Computed values

slab model of the orthorhombic Pca21 ZrO<sub>2</sub> (011) surface (free-standing, 8 cation layers), polar axis [001], adsorbates: Cl⁻ (positive face) and H⁺ (negative face), 1 each per 38 Å² by r2SCAN+rVV10 (remark: not checked against measurements) → relative change in interlayer spacing from the bulk value for cation layers 1 and 2 (layer 1 at the positive face of the polarisation) -21.7 %, relative change in interlayer spacing from the bulk value for cation layers 2 and 3 (layer 1 at the positive face of the polarisation) 10.5 %, relative change in interlayer spacing from the bulk value for cation layers 3 and 4 (layer 1 at the positive face of the polarisation) -3.3 %, relative change in interlayer spacing from the bulk value for cation layers 4 and 5 (layer 1 at the positive face of the polarisation) 2.6 %, relative change in interlayer spacing from the bulk value for cation layers 5 and 6 (layer 1 at the positive face of the polarisation) -2.4 %, relative change in interlayer spacing from the bulk value for cation layers 6 and 7 (layer 1 at the positive face of the polarisation) 4.9 %
slab model of the tetragonal HfO<sub>2</sub> (101) surface (P42/nmc, free-standing, 5 cation layers), H<sub>2</sub>O adsorbed on both surfaces at 6 per 45 Å² each, indexed to lattice parameters 3.6, 3.6 and 5.2 Å by r2SCAN+rVV10 (remark: not checked against measurements) → relative change in interlayer spacing from the bulk value for cation layers 1 and 2 (layer 1 at the surface, mean of the two faces) 1.1 %, relative change in interlayer spacing from the bulk value for cation layers 2 and 3 (layer 1 at the surface, mean of the two faces) 0.6 %